DFT results

Within HSE06, PuGe2 in P6/mmm (remark: not the ground state; doubtful: the cell isn't fully relaxed; without LO-TO splitting) is found to have a highest zone-center phonon frequency of 186 cm-1.

MgPb2Hg2Te5 in Imm2 was studied in PET-OMat-S (machine-learned potential) (remark: without LO-TO splitting), where its highest zone-center phonon frequency equals 232 cm-1.

Within SevenNet-0 (machine-learned potential), Pd8Ag3 in C2/m (remark: without LO-TO splitting) is found to have a highest zone-center phonon frequency of 166 cm-1.

Within PET-OMat-S (machine-learned potential), VSiC2 in R3m (remark: without LO-TO splitting) is found to have a highest zone-center phonon frequency of 754 cm-1.

Y4CoTe3 in Cmmm was studied in SevenNet-l3i5 (machine-learned potential) (remark: without LO-TO splitting), where its highest zone-center phonon frequency equals 168 cm-1.

Within PBEsol, Ba2TlSbO6 in R-3 (remark: without LO-TO splitting) is found to have a highest zone-center phonon frequency of 670 cm-1.

Within PET-OMat-S (machine-learned potential), BaMoF6 in R-3 (remark: without LO-TO splitting) is found to have a highest zone-center phonon frequency of 607 cm-1.

Within MACE-MPA-0 (machine-learned potential), Zr3VCN3 in P4/mmm (remark: not the ground state; without LO-TO splitting) is found to have a highest zone-center phonon frequency of 483 cm-1.

PbAuF5 in P-1 was studied in HSE06 (remark: without LO-TO splitting), where its highest zone-center phonon frequency equals 587 cm-1.

MgSc3Se in Cmmm was studied in MACE-MPA-0 (machine-learned potential) (remark: without LO-TO splitting), where its highest zone-center phonon frequency equals 348 cm-1.

LaZrSbO6 in P312 was studied in SevenNet-l3i5 (machine-learned potential) (remark: without LO-TO splitting), where its highest zone-center phonon frequency equals 620 cm-1.

Within BEEF-vdW, KAc2OsSe6 in Fm-3m (remark: doubtful; without LO-TO splitting) is found to have a highest zone-center phonon frequency of 293 cm-1.

Within PBEsol, Nb5Cu2 in I4/mmm (remark: without LO-TO splitting) is found to have a highest zone-center phonon frequency of 235 cm-1.

Au2AsBi in I-42d was studied in MACE-MPA-0 (machine-learned potential) (remark: without LO-TO splitting), where its highest zone-center phonon frequency equals 231 cm-1.

Within r2SCAN, Sc2Co3Fe in P63/mmc (remark: doubtful; without LO-TO splitting) is found to have a highest zone-center phonon frequency of 302 cm-1.

Ta8Nb2Ni in C2/m was studied in PET-OMat-S (machine-learned potential) (remark: without LO-TO splitting), where its highest zone-center phonon frequency equals 208 cm-1.